Computed values

WC run on monoclinic Ag2GeS3 (Cm) (remark: doubtful: it includes the strain energy of another functional's geometry) finished: E_f = -0.10 eV atom⁻¹; vs experimental value: Ag2GeS3 (Cmc21): formation enthalpy = -198 kJ/mol (298 K, EMF)